Calculated properties

DFT (PBE) run on SnGe2O6 in C2, +1.2% biaxial strain in the (001) plane finished: cell volume per atom = 16 Å³/atom
HSE06@PBE run on NaLiTa2O6 in R32 finished: calculated bandgap energy = 4.9 eV
DFT-LDA run on ZnGeO2 in P4/nmm (remark: doubtful) finished: harmonic average of the effective mass of holes over crystal directions = 0.908 m₀
PBE0@PBE run on GaAl2P3 in Cm, +3% uniaxial strain along [001] finished: calculated bandgap energy = 2.9 eV